HSE06 ΔSCF on r2SCAN+rVV10 geometries run on bare m-ZrO2(-111) surface, C atom (bonded to 3 H and Al, and to Zr of the surface) of intact adsorbed AlMe2Cl, coverage 0.75 per nm² (remark: not checked against measurements) finished: core-level C 1s binding-energy shift (relative to C bonded to 3 H and Al in gaseous AlMe2Cl) = -1.31 eV
r2SCAN ΔSCF on r2SCAN+rVV10 geometries run on p(2×1)-O/Mo(110) (0.5 ML, threefold hollow), C atom (in C3H8N; bonded to 3 H and N) of reacted Hf(NEtMe)4 (split into C9H24HfN3 (on Mo and O) and C3H8N (on Mo)), coverage 0.55 per nm² (remark: not checked against measurements; other products may be lower) finished: core-level C 1s binding-energy shift (relative to C bonded to 3 H and N in gaseous Hf(NEtMe)4, a mean over 4 such atoms, after adding the adsorbate-free surface's work function) = -0.63 eV, initial-state part of the C 1s shift (relative to C bonded to 3 H and N in gaseous Hf(NEtMe)4, a mean over 4 such atoms, after adding the adsorbate-free surface's work function) = 1.60 eV, final-state (screening) part of the C 1s shift (relative to C bonded to 3 H and N in gaseous Hf(NEtMe)4, a mean over 4 such atoms, after adding the adsorbate-free surface's work function) = -2.23 eV
PBEsol ΔSCF on r2SCAN+rVV10 geometries run on bare β-Si3N4(0001), C atom (bonded to 3 H and C; 1.9 Å above the adsorbate-free surface's top heavy atom; one of 2 alike) of intact adsorbed SiH3(NiPr2), coverage 0.67 per nm² (remark: not checked against measurements; the surface is metastable, as it has a lower form; at best metastable, as a reacted form is lower) finished: core-level C 1s binding-energy shift (relative to C bonded to 3 H and C in gaseous SiH3(NiPr2)) = 0.61 eV
RPBE ΔSCF on r2SCAN+rVV10 geometries run on Ru(0001)-(1×1)-H with H in all fcc hollows, C atom (in a molecule with no bond to the surface; bonded to H, 2 C and Hf; one of 5 alike) of intact adsorbed HfCp(NMe2)3, coverage 0.99 per nm² (remark: not checked against measurements; at best metastable, as a reacted form is lower; the hole is probably overscreened in this small cell; a charge-transfer final state, so the main line may lie higher) finished: core-level C 1s binding-energy shift (relative to C bonded to H, 2 C and Hf in gaseous HfCp(NMe2)3, after adding the adsorbate-free surface's work function) = -0.37 eV
PBEsol ΔSCF on r2SCAN+rVV10 geometries run on H-capped Si(111) with H bonded 1:1 to the top-layer Si atoms, C atom (in C2H2F3O2; bonded to 3 F and C) of reacted CF3COOH (turned into C2H2F3O2 (with H from the slab, on Si)), coverage 0.87 per nm² (remark: not checked against measurements; other products may be lower) finished: core-level C 1s binding-energy shift (relative to C bonded to 3 F and C in gaseous CF3COOH) = -2.09 eV
HSE06 ΔSCF on r2SCAN+rVV10 geometries run on bare GaN(10-10) surface, C atom (bonded to H, N and C; one of 2 alike) of intact adsorbed pyridine, coverage 1.01 per nm² (remark: not checked against measurements; less sure, as electrons probably drifted into a level that the hole pulls down) finished: core-level C 1s binding-energy shift (relative to C bonded to H, N and C in gaseous pyridine) = 0.10 eV
r2SCAN ΔSCF on r2SCAN+rVV10 geometries run on hydroxylated wurtzite ZnO(10-10) with 3.0 on-top OH, 3.0 μ-OH and 3.0 H2O per square nanometre, C atom (in C6H18HfN3; bonded to 3 H and N; one of 6 alike) of the adsorbed product of the step O-H* + Hf(NMe2)4 → O-Hf(NMe2)3* + HNMe2, coverage 0.75 per nm² (remark: not checked against measurements; the product may have lower forms) finished: core-level C 1s binding-energy shift (relative to C bonded to 3 H and N in gaseous Hf(NMe2)4, a mean over 8 such atoms) = -1.01 eV, initial-state part of the C 1s shift (relative to C bonded to 3 H and N in gaseous Hf(NMe2)4, a mean over 8 such atoms) = -0.14 eV, final-state (screening) part of the C 1s shift (relative to C bonded to 3 H and N in gaseous Hf(NMe2)4, a mean over 8 such atoms) = -0.87 eV
r2SCAN ΔSCF on r2SCAN+rVV10 geometries run on bare 4H-SiC(11-20), C atom (in CH3; bonded to 3 H, and to Si of the surface) of reacted SiMe3(NMe2) (split into C4H12NSi (on C and Si) and CH3 (on Si)), coverage 0.93 per nm² (remark: not checked against measurements; other products may be lower) finished: core-level C 1s binding-energy shift (relative to C bonded to 3 H and Si in gaseous SiMe3(NMe2)) = -0.87 eV, initial-state part of the C 1s shift (relative to C bonded to 3 H and Si in gaseous SiMe3(NMe2)) = 0.89 eV, final-state (screening) part of the C 1s shift (relative to C bonded to 3 H and Si in gaseous SiMe3(NMe2)) = -1.76 eV
PBEsol ΔSCF on r2SCAN+rVV10 geometries run on OH-terminated α-cristobalite SiO2(101) bearing 4.9 single Si–OH groups per square nanometer, C atom (in C6H20HfLaN3O2; bonded to 3 H, N and La) of the adsorbed product of the step La-O-H* + Hf(NMe2)4 → La-O-Hf(NMe2)3* + HNMe2 (earlier: LaCp3 binds at O-H and loses Cp as CpH, then H2O replaces the grafted group's Cp with OH, releasing CpH (twice)), coverage 0.61 per nm² (remark: not checked against measurements; the product may have lower forms; less sure, as electrons probably drifted into a level that the hole pulls down) finished: core-level C 1s binding-energy shift (relative to C bonded to 3 H and N in gaseous Hf(NMe2)4, a mean over 8 such atoms) = 0.76 eV
PBEsol ΔSCF on r2SCAN+rVV10 geometries run on hydroxylated monoclinic HfO2(-111), with 2.3 terminal OH and 2.3 bridging OH per nm², C atom (in C7H9Ru; bonded to H, 2 C and Ru; one of 4 alike) of the adsorbed product of the step O-H* + Ru(EtCp)(dmpd) → O-Ru(EtCp)* + Hdmpd (dmpd = 2,4-dimethylpentadienyl), coverage 0.76 per nm² (remark: not checked against measurements; the product may have lower forms) finished: core-level C 1s binding-energy shift (relative to C bonded to H, 2 C and Ru in gaseous Ru(EtCp)(dmpd), C-C 1.43 Å, C-Ru 2.22 Å) = 0.02 eV
r2SCAN ΔSCF on r2SCAN+rVV10 geometries run on bare C54-TiSi2(001), C atom (in C6H18N3Ti; bonded to 3 H and N; 2.9 Å above the adsorbate-free surface's top heavy atom) of reacted TiCp(NMe2)3 (split into C6H18N3Ti (on Si and Ti) and C5H5 (on Ti)), coverage 0.64 per nm² (remark: not checked against measurements; the thin slab distorts; the surface is metastable, as it has a lower form; other products may be lower) finished: core-level C 1s binding-energy shift (relative to C bonded to 3 H and N in gaseous TiCp(NMe2)3, after adding the adsorbate-free surface's work function) = -0.88 eV, initial-state part of the C 1s shift (relative to C bonded to 3 H and N in gaseous TiCp(NMe2)3, after adding the adsorbate-free surface's work function) = 1.39 eV, final-state (screening) part of the C 1s shift (relative to C bonded to 3 H and N in gaseous TiCp(NMe2)3, after adding the adsorbate-free surface's work function) = -2.27 eV
PBEsol ΔSCF on r2SCAN+rVV10 geometries run on uncovered (111) face of copper, C atom (in C2H5; bonded to 2 H and C, and to 2 Cu of the surface) of the adsorbed product of the step ZnEt* → Zn* + Et* (earlier: ZnEt2 dissociates at its bond to Et), coverage 1.14 per nm² (remark: not checked against measurements; the product may have lower forms) finished: core-level C 1s binding-energy shift (relative to C bonded to 3 H and C in gaseous ZnEt2, after adding the adsorbate-free surface's work function) = -1.84 eV